Calculated properties

formula	case	functional	remark	result
InGaZnO4 (amorphous, low density, 5.53 g/cm³)	Ga atom (bonded to 4 O; 3.65 Å from the defect) at an O vacancy holding one H (charge -1; as H on metal; the missing O was bonded to 1 In and 2 Ga; nearest metals Ga at 1.6 Å, In at 2.1 Å, Ga at 2.5 Å, Zn at 3.4 Å and In at 3.5 Å)	LAK on r2SCAN geometries	such values missed their lab check; a learned potential made the glass; metals trap two of the electrons, and in HSE06 such forms are almost never as stable as charge +1; includes a lasting rearrangement of the glass	NQCC C_Q for Ga-71 18.2 MHz
amorphous Ga2O3	Ga atom (bonded to 4 O at 1.85 to 1.88 Å) (the higher in coupling of 2 such), defect-free, quenched sample 4	r2SCAN	such values missed their lab check; a learned potential made the glass	NQCC C_Q for Ga-71 35.1 MHz; ηQ 0.19